First-principles data

| Crystal | Symmetry | Method | Remark | Density of states N(E) averaged over approximately EF ± 0.2 eV [states/eV per atom] |
|---|---|---|---|---|
| cubic barium metaplumbate | Pm3̄m | r²SCAN | doubtful | 0.100 |